At the PBEsol + transition-state theory with r2SCAN vibrations level, a vacant Si site on the Si-terminated (101) facet of MoSi2 in the C11b structure (most stable bulk-truncated termination) (remark: the same calculation in r2SCAN missed its lab check on pure metals' adatoms; this ideal face wouldn't be stable in equilibrium; may not be converged with the cell's size) shows a decimal logarithm of the thickness-weighted surface mass diffusivity δD in cm³/s at 100 °C, [010] direction, in the stoichiometric crystal of -46.3, a decimal logarithm of the thickness-weighted surface mass diffusivity δD in cm³/s at 300 °C, [010] direction, in the stoichiometric crystal of -33.2 and a decimal logarithm of the thickness-weighted surface mass diffusivity δD in cm³/s at 400 °C, [010] direction, in the stoichiometric crystal of -29.6.